Simulation summary

We ran MACE-MPA-0 (machine-learned potential) on In2Cu3Sc2 in #166 and found that its formation energy from the elements is -0.19 eV per atom.
When PtLaGe3 in #107 is calculated with DFT (PBEsol), the formation energy from the elements is -0.81 eV per atom.
When Pt3Se8 in #148 is calculated with DFT-LDA (remark: doubtful: it includes the strain energy of another functional's geometry), the formation energy from the elements is -0.22 eV per atom.
We ran r2SCAN meta-GGA on WZrSi in #62 and found that its formation energy from the elements is -0.68 eV per atom.
We ran r2SCAN meta-GGA on RhZnScO4 in #74 and found that its formation energy from the elements is -2.18 eV per atom.
We ran DFT (PBEsol) on BaPdO3 in P63/mmc and found that its formation energy from the elements is -1.54 eV per atom.
When Pb2As2STe4 in #160 is calculated with r2SCAN+rVV10, the formation energy from the elements is -0.19 eV per atom.
When CdCaSe2 in #123 is calculated with r2SCAN meta-GGA, the formation energy from the elements is -1.45 eV per atom.
When InAgPdCo in #47 is calculated with rMS-RPBEl, the formation energy from the elements is -0.09 eV per atom.
We ran MS0 on Nb3TaP3N in #8 (remark: doubtful: it includes the strain energy of another functional's geometry) and found that its formation energy from the elements is -0.84 eV per atom.
We ran DFT-LDA on Al2SSe2 in C2/m (remark: doubtful: it includes the strain energy of another functional's geometry) and found that its formation energy from the elements is -0.92 eV per atom.
We ran r2SCAN meta-GGA on TaAlBa2O6 in #225 and found that its formation energy from the elements is -3.34 eV per atom.